[r²SCAN+D3(BJ)] α-CO, -2.4% uniaxial strain along [001]: median energy of the optical transitions = 10.91 eV, uniaxial stress, positive in tension = -0.045 GPa